First-principles data

r2SCAN gives Sc5TiAs6 in C2/m a lattice parameter a of 6.635 Å, a unit cell dimension b of 11.49 Å and a lattice constant c of 6.636 Å.
r2SCAN+D3(BJ) gives Sn4S3SeTe4 in P3m1, no. 156 a lattice parameter a of 3.907 Å and a lattice constant c of 25.26 Å.
r2SCAN gives Y6AsSb5 in C2/m, no. 12 a lattice parameter a of 7.535 Å, a unit cell dimension b of 13.04 Å, a lattice constant c of 7.531 Å, a volumetric mass density of 5.796 g/cm³, a ⟨d_NN⟩ of 3.021 Å and a conventional-cell β of 109.5 °.
r2SCAN predicts that a substitutional cadmium impurity at the gallium site in ScZnGaO4 in Imma, no. 74 (1/4 substitution) has a lattice parameter a of 6.047 Å, a unit cell dimension b of 6.151 Å, a lattice constant c of 8.592 Å, an average distance from the dopant site to its 6 nearest neighbors of 2.224 Å and a volume change per atom of 2.859 %.
r2SCAN gives Mn substituting for Rh in CsCl-type RhIn in Pm-3m (1 in 16) a lattice parameter a of 3.199 Å, an average distance from the dopant site to its 8 nearest neighbors of 2.736 Å and a volume change per atom of -0.477 %.
r2SCAN predicts that P substituting for S in tolovkite (IrSbS) in P213 (1 in 8) has a lattice parameter a of 6.070 Å, an average distance from the dopant site to its 4 nearest neighbors of 2.444 Å and a volume change per atom of -0.157 %.
HSE06 predicts that CaO3 in Aea2 has a lattice parameter a of 5.786 Å, a unit cell dimension b of 6.054 Å, a lattice constant c of 5.612 Å, a volumetric mass density of 2.975 g/cm³, a ⟨d_NN⟩ of 1.670 Å and an average distance d_avg from Ca to the 12 nearest atoms of 2.659 Å.
r2SCAN gives K3ZnF6 in P-1, no. 2 a lattice parameter a of 5.978 Å, a unit cell dimension b of 6.003 Å and a lattice constant c of 6.240 Å.
HSE06 gives Cu substituting for Ge in thortveitite-type Sc2Ge2O7 in C2/m (25% Cu) a lattice parameter a of 6.455 Å, a unit cell dimension b of 8.817 Å, a lattice constant c of 4.934 Å, an average distance from the dopant site to its 4 nearest neighbors of 1.804 Å and a volume change per atom of 0.028 %.
r2SCAN gives Sc3ZnGa2 in P-3m1, no. 164 a lattice parameter a of 4.716 Å and a lattice constant c of 11.56 Å.
r2SCAN predicts that Cl substituting for S (site 5 of 6) in HgZn5S6 in P3m1 (1 in 24) has a lattice parameter a of 3.861 Å, a lattice constant c of 19.33 Å, an average distance from the dopant site to its 4 nearest neighbors of 2.576 Å and a volume change per atom of 1.281 %.
HSE06 predicts that Se substituting for Si in Lu2Si2O7 in C2/m (1 in 6) has a lattice parameter a of 6.849 Å, a unit cell dimension b of 8.859 Å, a lattice constant c of 4.751 Å, an average distance from the dopant site to its 4 nearest neighbors of 1.846 Å and a volume change per atom of 0.799 %.
r2SCAN gives a substitutional hafnium impurity at the yttrium site in perovskite YGaO3 (25% Hf-doped) a lattice parameter a of 5.613 Å, a unit cell dimension b of 7.630 Å, a lattice constant c of 5.199 Å, an average distance from the dopant site to its 8 nearest neighbors of 2.304 Å and a volume change per atom of 1.426 %.
r2SCAN gives Cs3PoSe in P-6, no. 174 a lattice parameter a of 9.813 Å and a lattice constant c of 6.092 Å.
r2SCAN gives a substitutional cobalt impurity at the hafnium site (6-fold site) in Hf3Ge2 in P4/mbm, no. 127 (16.7% Co-doped) a lattice parameter a of 7.060 Å, a lattice constant c of 3.571 Å, an average distance from the dopant site to its 6 nearest neighbors of 2.582 Å and a volume change per atom of -5.073 %.
r2SCAN predicts that Zr5CN4 in Immm, no. 71 has a lattice parameter a of 3.262 Å, a unit cell dimension b of 4.609 Å and a lattice constant c of 16.31 Å.
HSE06 predicts that KPbF2Br in Cmcm, no. 63 has a lattice parameter a of 6.061 Å, a unit cell dimension b of 13.27 Å, a lattice constant c of 5.816 Å, a volumetric mass density of 5.171 g/cm³, a ⟨d_NN⟩ of 2.632 Å and a min. internuclear distance of 2.360 Å.
r2SCAN gives a substitutional magnesium impurity at the silver site (site 2 of 4) in Ag4Cu5 in P3m1, no. 156 (6.25% Mg-doped) a lattice parameter a of 2.751 Å, a lattice constant c of 19.54 Å, an average distance from the dopant site to its 12 nearest neighbors of 2.846 Å and a volume change per atom of -0.031 %.
PBEsol predicts that a substitutional manganese impurity at the vanadium site in Cs2KVCl6 in Fm-3m, no. 225 (1/4 substitution) has a lattice parameter a of 10.61 Å, an average distance from the dopant site to its 6 nearest neighbors of 2.412 Å and a volume change per atom of 0.555 %.
r2SCAN predicts that Fe substituting for Si in Mg2SiO4 in P-3m1 (1 in 6) has a lattice parameter a of 5.940 Å, a lattice constant c of 4.819 Å, an average distance from the dopant site to its 4 nearest neighbors of 1.795 Å and a volume change per atom of 0.904 %.
r2SCAN gives a substitutional cobalt impurity at the tungsten site in alpha-tungstia in P4/ncc, no. 130 (1/8 substitution) a lattice parameter a of 5.354 Å, a lattice constant c of 7.433 Å, an average distance from the dopant site to its 5 nearest neighbors of 1.801 Å and a volume change per atom of -1.618 %.
r2SCAN predicts that Zn2Cr3GaSe8 in R-3m (remark: not the ground state) has a lattice parameter a of 7.477 Å and a lattice constant c of 18.33 Å.
r2SCAN predicts that a substitutional cobalt impurity at the nickel site in MgNi2P2 in I4/mmm, no. 139 (1/10 substitution) has a lattice parameter a of 3.814 Å, a lattice constant c of 8.976 Å, an average distance from the dopant site to its 4 nearest neighbors of 2.199 Å and a volume change per atom of -0.346 %.
r2SCAN predicts that Y6ScGaN8 in R-3m, no. 166 has a lattice parameter a of 3.389 Å and a lattice constant c of 65.48 Å.
PBEsol gives a substitutional palladium impurity at the nickel site in Fe6Co3PtNi2 in P4/mmm, no. 123 (12.5% Pd-doped) a lattice parameter a of 2.655 Å, a lattice constant c of 19.55 Å, an average distance from the dopant site to its 12 nearest neighbors of 2.591 Å and a volume change per atom of 0.859 %.
HSE06 gives barium zinc oxide (BaZnO2) in Cmcm, no. 63 a lattice parameter a of 3.474 Å, a unit cell dimension b of 11.97 Å, a lattice constant c of 5.966 Å, a volumetric mass density of 6.281 g/cm³, a ⟨d_NN⟩ of 2.175 Å and an average distance d_avg from Ba to the 6 nearest atoms of 2.756 Å.
HSE06 predicts that AlTiTaO6 in P4_2nm, no. 102 has a lattice parameter a of 4.569 Å, a lattice constant c of 8.854 Å, a volumetric mass density of 6.322 g/cm³, a ⟨d_NN⟩ of 1.924 Å and a min. internuclear distance of 1.900 Å.
HSE06 gives a substitutional titanium impurity at the bismuth site in LuBiO3 in Pnma, no. 62 (25% Ti-doped) a lattice parameter a of 5.986 Å, a unit cell dimension b of 8.120 Å, a lattice constant c of 5.754 Å, an average distance from the dopant site to its 3 nearest neighbors of 1.866 Å and a volume change per atom of -3.387 %.
r2SCAN gives a substitutional manganese impurity at the vanadium site (site 2 of 2) in Ta3NbV2C6 in P3m1, no. 156 (1/8 substitution) (remark: doubtful) a lattice parameter a of 3.111 Å, a lattice constant c of 15.01 Å, an average distance from the dopant site to its 6 nearest neighbors of 2.131 Å and a volume change per atom of 0.364 %.
r2SCAN predicts that La6Ir2CoAu in R3, no. 146 has a lattice parameter a of 7.239 Å and a lattice constant c of 20.08 Å.
PBEsol gives Cd2HgTe3 in C2, no. 5 a lattice parameter a of 7.864 Å, a unit cell dimension b of 4.489 Å, a lattice constant c of 10.28 Å and a conventional-cell β of 93.19 °.
r2SCAN predicts that a 2D form of ordered In0.875Ga0.125Se has a lattice parameter a of 8.007 Å, a unit cell dimension b of 13.87 Å and a distance between the outermost atomic planes of 5.445 Å.